First-principles data

formula	space group	theory	result
TiAsTe4	C2/m	r2SCAN+rVV10	exfoliation energy 22.3 meV Å⁻²; layer exfoliation energy (ΔE_exf) 101 meV/atom; monolayer DOS at E_F 0.35 per eV per atom; work function W of the 2D sheet 5.29 eV; overall nucleus-to-nucleus thickness of the 2D sheet 3.36 Å
nickel iridium telluride Ni2IrTe6	P-31m	r2SCAN+rVV10	exfoliation energy 33.9 meV Å⁻²; layer exfoliation energy (ΔE_exf) 149 meV/atom; interlayer binding energy for an energetically more favourable stacking 34.8 meV Å⁻²; monolayer DOS at E_F 0.22 per eV per atom; work function W of the 2D sheet 4.94 eV